Task: estimate the HSE06+rVV10 on r2SCAN+rVV10 geometries result for one Au atom on free-standing pristine monolayer MoS₂ in the 1H phase, under 6% biaxial tension (remark: the same calculation in r2SCAN+rVV10 missed its lab check).
Answer: Eb at the lowest-energy site, relative to the free atom (positive = bound) 1.10 eV and transition-state energy for penetration relative to the free atom -0.06 eV

Q: What does r2SCAN+rVV10 give for one Sb atom on free-standing monolayer h-BN with a six-atom hole (one ring) (remark: this method missed its lab check)?
A: The Eb at the lowest-energy site, relative to the free atom (positive = bound) is 4.92 eV, the adsorption energy at the most stable site relative to bulk Sb, negative if more stable than the bulk is -2.13 eV and the energy of the lowest-energy site referenced to the adatom on the pristine sheet is -4.76 eV.